{"formula": "Be-doped polar orthorhombic ZrO2 (Pca2₁) with Be on 3.12% of cation sites and charge-compensating vacancies on 1.56% of O sites", "case": "zero external stress, random alloy modelled by one Zr31BeO63 SQS", "xc": "DFT (LDA)", "remark": "not checked against measurements", "lattice constant a [Å]": 5.208, "lattice constant b [Å]": 5.034, "lattice constant c [Å]": 5.025}